DFT results

Mg2TiO4 in #74 by HSE => lattice parameter a 5.872 Å, length of lattice vector b 12.04 Å, lattice parameter c 8.449 Å, mass per unit volume 3.570 g/cm^3, average nearest-neighbour interatomic distance 1.897 Å, shortest bond length from Ti to its first coordination sphere 1.804 Å; vs experiment: Mg2TiO4 (Fd-3m): density = 3.52 g/cm³ (293 K)
VSb3Se8 in R-3m by rev-vdW-DF2 => magnetic moment per atom 0.09 μ_B/atom
MgPb2SnS4 in #12 by r²SCAN (remark: doubtful) => static relative permittivity 115.2
Zn5In2O8 in #119 by AM05 (remark: doubtful: it includes the strain energy of another functional's geometry) => formation energy -1.41 eV atom⁻¹
Sr2CaMgCu4P4 in #12 by GGA-PBEsol => atomic volume 18.2 Å^3/atom
AuAg3 in #25 by DFT-LDA (remark: doubtful) => average DOS within approximately ±0.2 eV of the Fermi level 0.313 states/eV per atom, mean carrier speed at the Fermi energy 10.48 10⁵ m/s
CdHfF6 in #123 by SevenNet-0+D3(BJ) (machine-learned potential) => G_VRH 17.67 GPa, Hill-averaged Young's modulus 46.26 GPa, stiffness matrix element C11 187.6 GPa, stiffness matrix element C12 22.91 GPa, stiffness matrix element C13 2.01 GPa, stiffness matrix element C33 38.40 GPa
Ba2PtCu in #160 by GGA-PBEsol => atomic volume 35.2 Å^3/atom
BaAlGeH in P3m1, +1.5% uniaxial strain along [0001] by DFT-LDA => hole effective mass (harmonic mean over directions) 0.582 m₀, energy difference ΔE with respect to the unstrained lattice 0.690 meV atom⁻¹, σ (uniaxial, tension positive) 0.828 GPa
Ge2Si11C in Imm2, +0.8% biaxial strain in the (100) plane by r²SCAN => average DOS within approximately ±0.4 eV of the Fermi level 0.040 states/eV per atom, energy difference ΔE with respect to the unstrained lattice 1.656 meV atom⁻¹, direction-averaged in-plane stress σ_ip (positive for tension) 1.755 GPa
Sc5FeAg4 in #123 by PET-OMat-S (machine-learned potential) => formation energy -0.25 eV atom⁻¹
LiAgIn2Se4 in #40 by r²SCAN => atomic volume 27.4 Å^3/atom
La2Ir3CuZn4 in P-4m2 by PET-OMat-S (machine-learned potential) => atomic volume 18.8 Å^3/atom
Rb2LiAsF6 in #225 by HSE => atomic volume 15.0 Å^3/atom
Au3NbSeTe3 in #160 by HSE => atomic volume 30.5 Å^3/atom
FeIrNiGa in #216 by SevenNet-0 (machine-learned potential) => min. optical phonon freq. at Γ (imag. as negative) 129.6 cm-1
CsMg3CdAs3 in Pmm2 by MACE-MPA-0 (machine-learned potential) => G_VRH 14.02 GPa, Hill-averaged Young's modulus 35.01 GPa, Poisson's ratio from the Hill-averaged bulk and shear moduli 0.248, longitudinal sound velocity v_l (polycrystalline) 3.217 km s⁻¹, v_t (polycrystal) 1.862 km s⁻¹, Debye characteristic temperature from elastic data 203.0 K
Ir5NiSe8 in #216 by PBEsol+DMFT => theoretical energy band gap 0.00 eV
Co3Cu in #194 by GGA-PBEsol => formation energy 0.11 eV atom⁻¹
Ba2SrY3Ag3Ga3 in #44 by HSE12 => atomic volume 27.8 Å^3/atom
Cs4Au2SbP in Amm2 by HSE => mass per unit volume 5.655 g/cm^3, average nearest-neighbour interatomic distance 3.082 Å, lattice parameter a 7.100 Å, length of lattice vector b 11.39 Å, lattice parameter c 7.829 Å, average of the 2 shortest interatomic distances from the Sb site 2.679 Å
shandite-type Ni3In2Se2 by vdW-DF-cx (remark: doubtful: it includes the strain energy of another functional's geometry) => formation energy -0.25 eV atom⁻¹
CdInSbTe in #160 by SevenNet-0+D3(BJ) (machine-learned potential) => compression modulus 40 GPa
ordered InAs0.75Sb0.25 in #115 by r²SCAN => atomic volume 30.2 Å^3/atom